Calculated properties

- monoclinic BaFe4O7Y (C2): r2SCAN+U hole mass (along b) 5.3 m_e, hole mass (at 2° from the normal to the ab plane) 6.6 m_e
- RbMgScO3 (Cmcm): r²SCAN electron density of states mass 0.93 m_e, effective density of conduction states at 300 K 2.3e+19 per cm³, distance to the next conduction band 0.34 eV, hole mass 1.8 m_e, hole density of states mass 3.4 m_e, effective density of valence states at 300 K 1.6e+20 per cm³